DFT results

- sodium orthogermanate (P-1, triclinic), substitutional Sb on the Ge site: r2SCAN with HSE06 band edges charge-state transition level (+1/0) referenced to the VBM 3.18 eV, charge-state transition level (+1/0) under the CBM 1.48 eV, charge-state transition level (0/−1) referenced to the VBM 3.40 eV, charge-state transition level (0/−1) under the CBM 1.26 eV
- AIS (R-3m, rhombohedral), substitutional Er on the Ag site, in the growth limit that most favours this defect: r2SCAN with HSE06 band edges (remark: further charges may be stable) E_f(q = +2, E_F = E_VBM) -1.04 eV, E_f(q = +1, E_F = E_VBM) -0.17 eV, E_f(q = 0, E_F = E_VBM) 0.73 eV
- Cu2In2Se3S (C2, monoclinic): r2SCAN with HSE06 band edges p-type doping limit above the VBM -0.13 eV, E_C − E_F at the n-type dopability limit -0.22 eV
- lanthanum nickel oxide (LaNiO3) (Pnma, orthorhombic), (010) surface, terminated by a half-occupied layer of O over LaO: r2SCAN electron work function 5.05 eV
- lanthanum yttrium selenide (LaYSe3) (Pnma, orthorhombic), (100) surface, terminated by Se over Se and La: r2SCAN+rVV10 mean tensile surface stress (τ_11 + τ_22)/2 1.8 N/m
- alpha-quartz SiO2 (P3221), C on Si's site next to Zr on Si's site: HSE06 (remark: C_Si–Zr_Si(-2) has rearranged away from the named sites; the host may rearrange around C_Si–Zr_Si(-2)) spin magnetic moment in the -2 charge state 0 Bohr magnetons
- K3O(NO2) (I4cm, tetragonal), (100) surface, terminated by K over O, from the bulk band edges: HSE06 conduction band minimum below the vacuum level 1.09 eV
- Ag2In2TeSe3 (C2, monoclinic), substitutional N on the Te site, in the growth limit that most favours this defect: r2SCAN+rVV10 with HSE06 band edges E_f(q = 0, E_F = E_VBM) 3.76 eV, E_f(q = -1, E_F = E_VBM) 3.81 eV
- zinc phosphide (Zn7P10) (Fdd2, orthorhombic), substitutional Si on the P site, site multiplicity 16, Wyckoff letter b, coordinates 0.05, 0.37, 0.6: r2SCAN with HSE06 band edges E_ZPL (electron capture, initial charge 0) 1.59 eV, relaxation energy for electron capture in charge state 0 0.18 eV, mean phonon energy of the q → q − 1 electron-capture transition with q = 0 27 meV, lower limit of the Huang-Rhys parameter for electron capture at q = 0 6.6, configuration-coordinate crossing-point barrier for electron capture by the 0 charge state 2.83 eV, emission maximum assuming radiative electron capture by a center of charge 0 1.42 eV
- InGaSb2 (I-42d), (110) surface, ending in Sb over InGa, from the bulk band edges: r2SCAN+rVV10 conduction band minimum below the vacuum level 4.40 eV
- calcium lanthanum niobium oxide (Ca2LaNbO6) (R3, rhombohedral), substitutional Mg on the La site: r2SCAN with HSE06 band edges (remark: further charges may be stable) E_ZPL (electron capture, initial charge 0) 4.11 eV, relaxation energy for electron capture in charge state 0 1.37 eV, mean phonon energy of the q → q − 1 electron-capture transition with q = 0 52 meV, lower limit of the Huang-Rhys parameter for electron capture at q = 0 26.3, configuration-coordinate crossing-point barrier for electron capture by the 0 charge state 1.36 eV, emission maximum assuming radiative electron capture by a center of charge 0 2.74 eV
- MgCd2Se2S (Cmc21), N on Se's site: r2SCAN+rVV10 with HSE06 band edges (remark: further charges may be stable) number of unpaired electrons per defect of charge 0 1, number of unpaired electrons per defect of charge -1 0.00